{"formula": "Hg2CsF6", "sg": "Fm-3m, cubic", "xc": "r²SCAN", "formation enthalpy [eV per atom]": -1.79}
{"formula": "Ga2CdHg3Mg2Cu2Te10", "sg": "C2, monoclinic", "xc": "r²SCAN", "formation enthalpy [eV per atom]": -0.44}
{"formula": "TiLaSbO6", "sg": "P6322, hexagonal", "xc": "r2SCAN+U", "formation enthalpy [eV per atom]": -2.90}
{"formula": "Fe4GeSi3", "sg": "Im-3m, cubic", "xc": "PBEsol", "formation enthalpy [eV per atom]": -0.46}
{"formula": "In2Au", "sg": "R-3m, rhombohedral", "xc": "r²SCAN", "formation enthalpy [eV per atom]": -0.19, "experimental value": "In2Au (Fm-3m): formation enthalpy = -18 kcal/mol, or -0.26 eV/atom (298.15 K)"}
{"formula": "Au5Ag5Rb2", "sg": "Pmmm, orthorhombic", "xc": "r²SCAN", "formation enthalpy [eV per atom]": -0.14}
{"formula": "ZnBa2", "sg": "I4/mmm, tetragonal", "xc": "rev-vdW-DF2", "formation enthalpy [eV per atom]": -0.18}
{"formula": "SnPdS", "sg": "P213, cubic", "xc": "r2SCAN+rVV10", "formation enthalpy [eV per atom]": -0.57}
{"formula": "Bi3Y5O12", "sg": "Im-3m, cubic", "xc": "r²SCAN", "formation enthalpy [eV per atom]": -2.85}
{"formula": "RuTa3", "sg": "P4/mmm, tetragonal", "xc": "r²SCAN", "formation enthalpy [eV per atom]": -0.31}
{"formula": "Zn7Mg3", "sg": "P63/mmc, hexagonal", "xc": "r²SCAN", "formation enthalpy [eV per atom]": -0.08}
{"formula": "MgNd2O3", "sg": "Immm, orthorhombic", "xc": "PBEsol", "formation enthalpy [eV per atom]": -2.72}
{"formula": "ScPtAl", "sg": "Cmcm", "xc": "BEEF-vdW", "formation enthalpy [eV per atom]": -1.04}
{"formula": "Pb4S7", "sg": "C2, monoclinic", "xc": "optB86b-vdW", "formation enthalpy [eV per atom]": -0.41}
{"formula": "Ta2TiO7", "sg": "C2/m, monoclinic", "xc": "r2SCAN+U", "formation enthalpy [eV per atom]": -3.19}
{"formula": "GaZr2C MAX phase", "xc": "r²SCAN", "formation enthalpy [eV per atom]": -0.83}
{"formula": "LuZnF5", "sg": "C2/c", "xc": "r²SCAN", "formation enthalpy [eV per atom]": -3.56}
{"formula": "PtRb6Ge2S8", "sg": "P-1, triclinic", "xc": "rev-vdW-DF2", "formation enthalpy [eV per atom]": -1.00}
{"formula": "CuLi2Sb", "sg": "P4/nmm, tetragonal", "xc": "r²SCAN", "formation enthalpy [eV per atom]": -0.43}
{"formula": "Nd2PbS4", "sg": "I-42d, tetragonal", "xc": "HSE06", "formation enthalpy [eV per atom]": -1.79}
{"formula": "Ti4Pd3CaO12", "sg": "Im-3, cubic", "xc": "r²SCAN", "formation enthalpy [eV per atom]": -2.47}
{"formula": "Nb2TiO6", "sg": "P321, trigonal", "xc": "r²SCAN", "formation enthalpy [eV per atom]": -2.92}
{"formula": "TlSbTe2", "sg": "P21/c, monoclinic", "xc": "r2SCAN+rVV10", "formation enthalpy [eV per atom]": -0.21}
{"formula": "1T-ZrSe2", "sg": "P-3m1, trigonal", "xc": "r2SCAN+rVV10", "formation enthalpy [eV per atom]": -1.57}
{"formula": "Zn4Cu9Ca", "sg": "I4/mcm, tetragonal", "xc": "r²SCAN", "formation enthalpy [eV per atom]": -0.12}
{"formula": "Y6Al2CH", "sg": "Fm-3m, cubic", "xc": "r²SCAN", "formation enthalpy [eV per atom]": -0.43}
{"formula": "MgZnSi2P4", "sg": "C2", "xc": "r2SCAN+rVV10", "formation enthalpy [eV per atom]": -0.45}
{"formula": "La2Rh3CuGe4", "sg": "P-4m2", "xc": "r²SCAN", "formation enthalpy [eV per atom]": -0.84}
{"formula": "Sr3CaMn2O8", "sg": "P4mm", "xc": "r2SCAN+U", "formation enthalpy [eV per atom]": -2.74}
{"formula": "GeSiHI", "sg": "P3m1, trigonal", "xc": "r2SCAN+rVV10", "formation enthalpy [eV per atom]": -0.02}
{"formula": "Al5Ti", "sg": "Cmmm, orthorhombic", "xc": "r²SCAN", "formation enthalpy [eV per atom]": -0.21}
{"formula": "Nd2Te3", "sg": "Pnma, orthorhombic", "xc": "r2SCAN+rVV10", "formation enthalpy [eV per atom]": -1.74, "experimental value": "Nd2Te3 (phase not stated): formation enthalpy = -1.65 eV/atom (298 K)"}